Simulation summary

[rVV10] ordered ZrS₁.₅Te₀.₅ [P3m1]: softest optical mode frequency at q = 0 (negative if unstable) = 26.31 cm^-1